MgZnSn2As4 in I-4 was studied in PET-OMAD-S (machine-learned potential), where its volume equals 26.3 Å³/atom. Within GGA-PBEsol, Bi₂Sr₂RbCs in P4mm is found to have an elastic constant C13 of 11.09 GPa, an elastic constant C33 of 24.86 GPa, an elastic constant C44 of 4.51 GPa, a Poisson's ratio (Hill average) of 0.296, a longitudinal speed of sound in a polycrystal of 2.266 km/s and a transverse speed of sound in a polycrystal of 1.220 km/s. MoCaB₄ in P6/mmm was studied in GGA-PBEsol, where its bulk modulus equals 204 GPa. Within HSE06+D3(BJ), PO₂ in Im3̄ is found to have a lowest optical phonon at the zone centre (negative if imaginary) of 58.22 cm⁻¹. Within r²SCAN, SnSi₅C₆ in C222 is found to have an electron effective mass of 0.32 m_e. Within LAK, MoWTi₂C₄ in P2/m is found to have a density of states within about 0.2 eV of the Fermi level of 0.291 states/eV per atom. Within r²SCAN, Ba2TaSnO6 in P4/mmm (+1.5% uniaxial strain along [110], other dimensions held) is found to have a mean distance to the nearest neighbour of 2.220 Å, a shortest distance from Sn to its first shell of neighbours of 2.092 Å and a longest distance from Sn to its first shell of neighbours of 2.256 Å. Within HISS, CuGeSbTe in R3m is found to have a density of states within about 0.2 eV of the Fermi level of 0.062 states/eV per atom. W₅MoNb₂Ta₄ in I4mm was studied in PET-OMat-S (machine-learned potential), where its bulk modulus equals 231 GPa. AlPS3Se in P1 (+1.6% biaxial strain in the (001) plane) was studied in PET-OMat-S+D3(BJ) (machine-learned potential), where its volume equals 22.7 Å³/atom. Mg4LiAg2 in R-3m was studied in GGA-PBEsol, where its bulk modulus equals 48 GPa. Within GGA-PBEsol, CaMnSi2O6 in R-3 (-1% uniaxial strain along [11-20]) (remark: without LO-TO splitting) is found to have a highest zone-center phonon of 1045 cm-1.